{"compound": "CaMg5Se6", "space_group": "C2/m", "system": "-1% biaxial strain in the (100) plane", "method": "SevenNet-l3i5+D3(BJ) (machine-learned potential)", "E_strained − E_unstrained [meV per atom]": 1.575, "⟨σ_∥⟩ (tension positive) [GPa]": -1.231}
{"compound": "Ga₅Al₃Sb₄As₄", "space_group": "Amm2", "system": "-1.5% uniaxial strain along [100]", "method": "PET-OMat-S (machine-learned potential)", "E_strained − E_unstrained [meV per atom]": 1.633, "tension-positive uniaxial stress [GPa]": -1.320}
{"compound": "BeMgZn2S4", "space_group": "P-42m", "system": "-1.5% biaxial strain in the (100) plane, other dimensions held", "method": "AM05", "E_strained − E_unstrained [meV per atom]": 5.109, "⟨σ_∥⟩ (tension positive) [GPa]": -2.568}
{"compound": "Na₂MgZrSe₄", "space_group": "P2/m", "system": "+1% biaxial strain in the (010) plane, other dimensions held", "method": "MACE-MPA-0 (machine-learned potential)", "E_strained − E_unstrained [meV per atom]": 1.387, "⟨σ_∥⟩ (tension positive) [GPa]": 0.914}
{"compound": "Mg₃SSe₂", "space_group": "Immm", "system": "+2% biaxial strain in the (001) plane, other dimensions held", "method": "r2SCAN", "E_strained − E_unstrained [meV per atom]": 7.992, "⟨σ_∥⟩ (tension positive) [GPa]": 3.217}
{"compound": "In₃Ga₄P₆As", "space_group": "R3m", "system": "+3% biaxial strain in the (0001) plane, other dimensions held", "method": "PBEsol", "E_strained − E_unstrained [meV per atom]": 20.84, "⟨σ_∥⟩ (tension positive) [GPa]": 4.576}
{"compound": "Ga₃Al₂AsSb₄", "space_group": "Imm2", "system": "-1.5% uniaxial strain along [010]", "method": "PBEsol", "E_strained − E_unstrained [meV per atom]": 1.667, "tension-positive uniaxial stress [GPa]": -1.304}
{"compound": "Mg₄CuGa", "space_group": "I422", "system": "-3% biaxial strain in the (100) plane", "method": "r2SCAN+SOC", "remark": "doubtful", "E_strained − E_unstrained [meV per atom]": 6.352}
{"compound": "orthorhombic lanthanum yttrium oxide", "space_group": "Pnma", "system": "+1.2% biaxial strain in the (001) plane", "method": "r2SCAN", "E_strained − E_unstrained [meV per atom]": 3.114, "⟨σ_∥⟩ (tension positive) [GPa]": 2.689}
{"compound": "Zr₂P₂O", "space_group": "C2/m", "system": "-3% biaxial strain in the (100) plane", "method": "PET-MAD-S 1.6 (machine-learned potential)", "E_strained − E_unstrained [meV per atom]": 24.83, "⟨σ_∥⟩ (tension positive) [GPa]": -7.378}
{"compound": "Cd₄SSe₃", "space_group": "R3m", "system": "+2% biaxial strain in the (0001) plane, other dimensions held", "method": "PBEsol", "E_strained − E_unstrained [meV per atom]": 8.017, "⟨σ_∥⟩ (tension positive) [GPa]": 2.262}
{"compound": "LaLuV₂O₈", "space_group": "I-4m2", "system": "-0.5% biaxial strain in the (001) plane", "method": "r2SCAN+rVV10", "E_strained − E_unstrained [meV per atom]": 0.520, "⟨σ_∥⟩ (tension positive) [GPa]": -1.226}
{"compound": "Cs₂MgH₄", "space_group": "I4/mmm", "system": "+1.2% biaxial strain in the (100) plane", "method": "PBEsol+D3", "E_strained − E_unstrained [meV per atom]": 0.717, "⟨σ_∥⟩ (tension positive) [GPa]": 0.502}
{"compound": "chalcopyrite zinc germanium arsenide", "system": "-3% uniaxial strain along [100]", "method": "PBEsol+D3(BJ)", "E_strained − E_unstrained [meV per atom]": 4.425, "tension-positive uniaxial stress [GPa]": -2.076}
{"compound": "α-NaFeO2-type SrHfN₂", "space_group": "R-3m", "system": "-2% biaxial strain in the (0001) plane", "method": "LDA", "E_strained − E_unstrained [meV per atom]": 14.23, "⟨σ_∥⟩ (tension positive) [GPa]": -8.576}
{"compound": "Ga₂Se₂Te", "space_group": "I4₁md", "system": "+1% uniaxial strain along [001], other dimensions held", "method": "r2SCAN+SOC", "E_strained − E_unstrained [meV per atom]": 0.400, "tension-positive uniaxial stress [GPa]": 0.436}
{"compound": "GeC", "space_group": "P-6m2", "system": "-3% biaxial strain in the (0001) plane", "method": "GFN1-xTB (tight binding)", "E_strained − E_unstrained [meV per atom]": 28.34, "⟨σ_∥⟩ (tension positive) [GPa]": -12.64}
{"compound": "In₄NPAs₂", "space_group": "P3m1", "system": "-1.5% biaxial strain in the (10-10) plane", "method": "HSE06", "E_strained − E_unstrained [meV per atom]": 4.126, "⟨σ_∥⟩ (tension positive) [GPa]": -1.847}
{"compound": "Ba2ScSbO6", "space_group": "Fm-3m", "system": "+2.25% biaxial strain in the (001) plane", "method": "PBEsol", "E_strained − E_unstrained [meV per atom]": 12.54, "⟨σ_∥⟩ (tension positive) [GPa]": 6.207}
{"compound": "tetragonal scheelite bismuth vanadate", "system": "+3% biaxial strain in the (110) plane", "method": "optB88-vdW", "E_strained − E_unstrained [meV per atom]": 12.24, "⟨σ_∥⟩ (tension positive) [GPa]": 4.289}
{"compound": "rock-salt CdS", "space_group": "Fm-3m", "system": "-1% biaxial strain in the (110) plane", "method": "MACE-MPA-0 (machine-learned potential)", "E_strained − E_unstrained [meV per atom]": 1.532, "⟨σ_∥⟩ (tension positive) [GPa]": -1.185}
{"compound": "CaPd2AsP3", "space_group": "Imm2", "system": "+2.4% biaxial strain in the (001) plane", "method": "r2SCAN", "E_strained − E_unstrained [meV per atom]": 13.12, "⟨σ_∥⟩ (tension positive) [GPa]": 4.186}
{"compound": "NaLuO₂", "space_group": "P6₃/mmc", "system": "-2% uniaxial strain along [1-100]", "method": "r2SCAN", "E_strained − E_unstrained [meV per atom]": 3.915, "tension-positive uniaxial stress [GPa]": -4.747}
{"compound": "AgAlO2", "space_group": "P63/mmc", "system": "+1.5% uniaxial strain along [1-100]", "method": "OFR2", "E_strained − E_unstrained [meV per atom]": 1.942, "tension-positive uniaxial stress [GPa]": 3.885}
{"compound": "CrB-type YGe", "space_group": "Cmcm", "system": "-2.4% uniaxial strain along [100]", "method": "r2SCAN+SOC", "remark": "doubtful", "E_strained − E_unstrained [meV per atom]": 4.842}
{"compound": "antifluorite dimagnesium carbide", "system": "+1.5% biaxial strain in the (001) plane", "method": "BLYP", "E_strained − E_unstrained [meV per atom]": 4.966, "⟨σ_∥⟩ (tension positive) [GPa]": 3.744}
{"compound": "BeHgZn₂S₄", "space_group": "R3m", "system": "+1.5% uniaxial strain along [1-100], other dimensions held", "method": "PET-OMAD-S+D3(BJ) (machine-learned potential)", "E_strained − E_unstrained [meV per atom]": 1.449, "tension-positive uniaxial stress [GPa]": 1.625}
{"compound": "MoPt2", "space_group": "Immm", "system": "-0.5% uniaxial strain along [100]", "method": "PET-OMat-S (machine-learned potential)", "E_strained − E_unstrained [meV per atom]": 0.352, "tension-positive uniaxial stress [GPa]": -1.479}
{"compound": "barium disulfide", "space_group": "I4/mcm", "system": "+1.5% biaxial strain in the (001) plane", "method": "PBEsol", "E_strained − E_unstrained [meV per atom]": 3.225, "⟨σ_∥⟩ (tension positive) [GPa]": 1.334}
{"compound": "In₂AlAsSb₂", "space_group": "P3m1", "system": "+1% biaxial strain in the (0001) plane", "method": "r2SCAN", "E_strained − E_unstrained [meV per atom]": 2.024, "⟨σ_∥⟩ (tension positive) [GPa]": 1.030}
{"compound": "BeCdZn2S4", "space_group": "R3m", "system": "+3% biaxial strain in the (0001) plane", "method": "r2SCAN", "E_strained − E_unstrained [meV per atom]": 14.41, "⟨σ_∥⟩ (tension positive) [GPa]": 3.769}
{"compound": "TiPt₂S₃Se₃", "space_group": "Cm", "system": "-1.5% biaxial strain in the (001) plane", "method": "rVV10", "E_strained − E_unstrained [meV per atom]": 4.428, "⟨σ_∥⟩ (tension positive) [GPa]": -2.262}